Simulation summary

| compound | symmetry | system | theory | local spin population from Voronoi analysis [electrons] |
|---|---|---|---|---|
| 4H-SiC | P63mc, #186 | Ir_Si, 4H polytype, charge -2, spin 3/2, on the hexagonal site of Si, about C3v symmetry, nucleus: C with 4 Si at 1.87 to 1.90 Å, 4.8 Å from the atom with the most spin, mean of 3 alike | r²SCAN on HSE06 geometries | 0.011 |